Calculated properties

r2SCAN+rVV10 run on rhombohedral Sb2Te2Se(0001)/cubic Ge(111) finished: shortest nearest-neighbour distance across the interface = 3.30 Å
r2SCAN+rVV10 run on cubic AuZn(110)/tetragonal MgH2(110) finished: shortest nearest-neighbour distance across the interface = 1.74 Å, interface dipole Δ = 0.774 eV
r2SCAN+rVV10 run on orthorhombic RuB2(001)/SiC(110) [F-43m] finished: shortest nearest-neighbour distance across the interface = 2.06 Å, interface dipole Δ = -1.73 eV
r2SCAN+rVV10 run on cubic TaC(100)/orthorhombic SrSnO3(001) finished: shortest nearest-neighbour distance across the interface = 1.97 Å, interface dipole Δ = -0.351 eV
r2SCAN+rVV10 run on fcc Cu(111)/tetragonal AgGaS2(110), lattice match 4 finished: shortest nearest-neighbour distance across the interface = 2.27 Å, interface dipole Δ = -0.000470 eV
r2SCAN+rVV10 run on monoclinic TiO(201)/cubic CdS(110) finished: shortest nearest-neighbour distance across the interface = 2.31 Å, interface dipole Δ = -1.81 eV
r2SCAN+rVV10 run on cubic LaPd3(100)/rhombohedral NaTlO2(10-14) finished: shortest nearest-neighbour distance across the interface = 2.18 Å, interface dipole Δ = -0.399 eV
r2SCAN+rVV10 run on hexagonal Re(10-10)/rhombohedral LaSb5O12(10-11) finished: shortest nearest-neighbour distance across the interface = 1.91 Å, interface dipole Δ = 0.242 eV
r2SCAN+rVV10 run on C2/m CuAl(11-2) on I4/mmm CaO2(001) finished: shortest nearest-neighbour distance across the interface = 1.71 Å, interface dipole Δ = 0.856 eV
r2SCAN+rVV10 run on hexagonal VP(10-10)/cubic ZnTe(110), lattice match 2 finished: shortest nearest-neighbour distance across the interface = 2.36 Å, interface dipole Δ = 0.452 eV
r2SCAN+rVV10 run on face-centered cubic Au(110)/β-BaB2O4(11-20) finished: shortest nearest-neighbour distance across the interface = 2.14 Å, interface dipole Δ = 1.72 eV
r2SCAN+rVV10 run on P63/mmc TaS2(0001) on P21/c Ba3As14(011) finished: shortest nearest-neighbour distance across the interface = 2.39 Å, interface dipole Δ = 1.72 eV